Simulation summary

Task: estimate the r2SCAN+rVV10 result for C7H14AgF3O3S4Si (P2_1).
Answer: electron effective mass 6.50 m₀

Q: What does r2SCAN meta-GGA give for BaPtAgIn (R3m)?
A: The L* value is 76, the CIELAB a* (+ red, − green) is 4, the CIELAB b* is 13 and the C*ab is 13.

Q: What does r2SCAN+U shifted to the HSE06 gap give for BaMn2TiSi2O10 (P2_1/m)?
A: The calculated onset energy in excess of the band gap Eg is 0.34 eV, the absorption threshold for vertical transitions at α = 10 μm⁻¹ is 2.40 eV, the direct optical absorption coefficient α at λ = 589 nm is 2.7 per μm and the η_max of an ideal 0.5 μm thick solar cell (direct transitions only) is 17.9 %.

Task: estimate the r2SCAN meta-GGA result for RbPHS3 (C2/m).
Answer: electron effective mass 0.54 m₀

Task: estimate the r2SCAN+U result for CuSe3O9 (Cc).
Answer: mean atoms-in-molecules (AIM) charge on Cu 1.36 e, mean atoms-in-molecules (AIM) charge on Se 2.63 e and mean atoms-in-molecules (AIM) charge on O -1.03 e

Q: What does r2SCAN meta-GGA give for LuPdGa2 (Cmcm)?
A: The real permittivity ε′ at 633 nm is -2.8 and the imaginary part of the dielectric constant at a wavelength of 633 nm is 19.

Q: What does r2SCAN+rVV10 shifted to the HSE06 gap give for BaSrAsBr (R3m)?
A: The long-wavelength limit of the optical refractive index n∞ is 2.35, the ion-clamped dielectric constant is 5.50, the real part of the complex refractive index at 589 nm is 2.81, the birefringence Δn at long wavelengths is 0.026, the double refraction for 589 nm light is 0.168 and the absorption threshold for vertical transitions at α = 1 μm⁻¹ is 2.01 eV.

Q: What does r2SCAN+rVV10 give for MgHg3S4 (P-43m)?
A: The ΔE(VB1–VB2) is 0.00 eV.

Q: What does r2SCAN meta-GGA give for Ti3NbGa2C2 (P3m1)?
A: The maximum ρλ over the transport axes is 36.8 ×10⁻¹⁶ Ω m².

Q: What does r2SCAN meta-GGA give for Pd5SnSi (P4/mmm)?
A: The reflectivity (450 nm) is 57 %, the reflectivity (550 nm) is 61 %, the reflectivity (633 nm) is 63 % and the reflectivity (650 nm) is 64 %.

Q: What does r2SCAN meta-GGA give for Y8NiAg2 (C2/m)?
A: The electric field gradient Vzz at Ni is -2.97 ×10²¹ V/m², the asymmetry parameter of the electric field gradient at Ni is 0.76, the Ni NQCC (absolute value) is 11.6 MHz, the highest Ni NQR frequency is 6.35 MHz, the electric field gradient Vzz at Ag is -9.69 ×10²¹ V/m² and the asymmetry parameter of the electric field gradient at Ag is 0.54.

Q: What does HSE06 hybrid DFT give for AgTcO4Br (C2/m)?
A: The calculated band gap is 1.43 eV.